## As2TeSeCl2 (space group P-1)
HSE06+D3(BJ) results
remark: doubtful: it includes the strain energy of another functional's geometry
excess enthalpy over a mechanical mixture of C2/m AsSeCl and C2/m AsTeCl: 5.386 meV atom⁻¹